Calculated properties

compound & symmetry & functional & result \\
\hline
LaY2Ir9 & R-3m & HSE06 & calculated band gap 0.00 eV \\
Ba₅Sm₈Mn₄O₂₁ & I4/m, #87 & r²SCAN+U & Curie Weiss temperature without 4f moments -20 K \\